Task: estimate the r2SCAN result for an O atom (bonded to 2 In and 1 Ga; 3.69 Å from the defect) at interstitial H (charge -1; as a hydroxyl; nearest metals Zn at 2.5 Å, In at 2.5 Å, In at 2.6 Å, Zn at 2.6 Å and In at 3.6 Å) in low-density amorphous structure of InGaZnO₄ at 5.24 grams per cubic centimetre (remark: such values missed their lab check; a learned potential made the glass; metals trap two of the electrons, and in HSE06 such forms are almost never as stable as charge +1; includes a lasting rearrangement of the glass).
Answer: C_Q (e²qQ/h) of ¹⁷O 5.81 MHz and EFG tensor asymmetry 0.59